PBEsol on HSE06 geometries predicts that Al on Ga's site next to Li on Ga's site in wurtzite GaN (space group P63mc) (charge 0, spin 1, about C1 symmetry, nucleus: N with 3 Ga at 1.95 Å and 1 Li at 2.32 Å, with the most spin, mean of 2 alike) has an isotropic ¹⁴N hyperfine coupling a of 7.27 MHz, an axial ¹⁴N hyperfine coupling b (A∥ = a + 2b) of 10.8 MHz, a quadrupole coupling eQVzz/h of ¹⁴N of 1.59 MHz and a net spin on the atom (in its Voronoi cell) of 0.488 electrons.

PBEsol on HSE06 geometries gives Li on Al's site next to Sc on Al's site in wurtzite AlN (space group P63mc) (charge -1, spin 1/2, about Cs symmetry, nucleus: N with 3 Al at 1.84 to 1.89 Å, 1 Li at 1.98 Å and 1 Sc at 2.78 Å, 3.35 Å from the atom with the most spin) an isotropic ¹⁴N hyperfine coupling a of 1.97 MHz, an axial ¹⁴N hyperfine coupling b (A∥ = a + 2b) of 1.77 MHz, a quadrupole coupling eQVzz/h of ¹⁴N of 1.04 MHz and a net spin on the atom (in its Voronoi cell) of 0.035 electrons.

HSE06 hybrid DFT gives the N$_{\mathrm{O}}$–O$_{\mathrm{N}}$ center in sinoite (Si$_2$N$_2$O) (charge -1, spin 1/2, about C1 symmetry, nucleus: N with 2 Si at 1.61 to 1.62 Å, part of the defect, 4.41 Å from the atom with the most spin) (remark: this charge is never the stable one) an isotropic ¹⁴N hyperfine coupling a of 0.04 MHz, an axial ¹⁴N hyperfine coupling b (A∥ = a + 2b) of 0.14 MHz, a quadrupole coupling eQVzz/h of ¹⁴N of 0.95 MHz, a field-gradient asymmetry η of 0.59, a net spin on the atom (in its Voronoi cell) of 0.002 electrons and a net p spin on the atom (in its PAW sphere) of 0.001 electrons.

r2SCAN on HSE06 geometries gives a Re$_{\mathrm{Si}}$ center in beta-Si$_3$N$_4$ (charge 0, spin 1/2, about Cs symmetry, nucleus: N with 2 Si at 1.72 Å and 1 Re at 2.04 Å, 2.04 Å from the atom with the most spin) (remark: in a test radical the isotropic part was over 25% off the all-electron value) an isotropic ¹⁴N hyperfine coupling a of -3.75 MHz and an axial ¹⁴N hyperfine coupling b (A∥ = a + 2b) of 0.82 MHz.

PBEsol on HSE06 geometries gives the O$_{\mathrm{N}}$–V$_{\mathrm{B}}$ center in hexagonal BN (at the measured lattice, charge -1, spin 1/2, about C2v symmetry, nucleus: N with 3 B at 1.44 to 1.49 Å, 2.47 Å from the atom with the most spin, mean of 2 alike) an isotropic ¹⁴N hyperfine coupling a of 8.34 MHz, an axial ¹⁴N hyperfine coupling b (A∥ = a + 2b) of 1.38 MHz, a quadrupole coupling eQVzz/h of ¹⁴N of 0.09 MHz and a net spin on the atom (in its Voronoi cell) of 0.022 electrons.